Simulation summary

O diffusing along the Σ11 (113)[1-10] STGB of fcc Au
functional: RPBE
remark: the same calculation in r2SCAN missed its lab check
interstitial O migration energy along [1-10]: 0.40 eV
interstitial O migration energy along [33-2]: 0.51 eV